Simulation summary

r2SCAN+rVV10 with HSE06 band edges predicts that Ti at an interstitial site (Ti$_{i}$) in triclinic Ge$_{4}$Se$_{3}$S (space group P$\bar{1}$, no. 2) (ordered structure, atoms exchanged with the bulk elements) (remark: a lower state may be missing; not checked against measurements) has a formation energy ΔE$_{f}$ with the Fermi level at the center of the bandgap of 0.26 eV and a defect charge state q (E$_{F}$ at midgap) of 2 e.
DFT-HSE06 gives As-site Se (Se$_{As}$) in cubic Al$_{3}$InAs$_{4}$ (space group P$\bar{4}$3m, no. 215) (ordered structure, atoms exchanged with the bulk elements) (remark: not checked against measurements) a formation energy ΔE$_{f}$ with the Fermi level at the center of the bandgap of -0.28 eV, a defect charge state q (E$_{F}$ at midgap) of 1 e and a defect formation energy at the valence band maximum (q = +1) of -1.35 eV.
DFT-HSE06 predicts that H at an interstitial site (H$_{i}$) in rhombohedral Bi$_{2}$Se$_{3}$ (space group R$\bar{3}$m, no. 166) (each chemical potential set to the energy per atom of the pure element) (remark: a lower state may be missing; not checked against measurements) has a formation energy ΔE$_{f}$ with the Fermi level at the center of the bandgap of 0.34 eV, a defect charge state q (E$_{F}$ at midgap) of 1 e and a defect formation energy at the valence band maximum (q = +1) of -0.08 eV.
rev-vdW-DF2 with HSE06 band edges gives Rh on Al's site in rhombohedral LaAlO3 (space group R-3c) (with the pure elements as reservoirs) (remark: not checked against measurements) a formation energy ΔE$_{f}$ with the Fermi level at the center of the bandgap of 6.60 eV and a defect charge state q (E$_{F}$ at midgap) of 0.00 e.
rev-vdW-DF2 with HSE06 band edges gives Sc on Zr's site in HfZrO4 (space group Cmmm) (with the pure elements as reservoirs) (remark: not checked against measurements) a formation energy ΔE$_{f}$ with the Fermi level at the center of the bandgap of 0.47 eV and a defect charge state q (E$_{F}$ at midgap) of -1 e.
r2SCAN with HSE06 band edges predicts that Mg-site Hf (Hf$_{Mg}$) in cubic Zn$_{3}$MgSe$_{4}$ (space group P$\bar{4}$3m, no. 215) (ordered structure, atoms exchanged with the bulk elements) (remark: not checked against measurements) has a formation energy ΔE$_{f}$ with the Fermi level at the center of the bandgap of 0.97 eV and a defect charge state q (E$_{F}$ at midgap) of 2 e.
r2SCAN with HSE06 band edges gives Mg-site Li (Li$_{Mg}$) in orthorhombic ZnMgO$_{2}$ (space group Pmc2$_{1}$, no. 26) (ordered structure, atoms exchanged with the bulk elements) (remark: not checked against measurements) a formation energy ΔE$_{f}$ with the Fermi level at the center of the bandgap of 3.04 eV and a defect charge state q (E$_{F}$ at midgap) of -1 e.
r2SCAN with HSE06 band edges gives B-site Pd (Pd$_{B}$) in cubic BAs (each chemical potential set to the energy per atom of the pure element) (remark: not checked against measurements) a formation energy ΔE$_{f}$ with the Fermi level at the center of the bandgap of 2.91 eV and a defect charge state q (E$_{F}$ at midgap) of 0.00 e.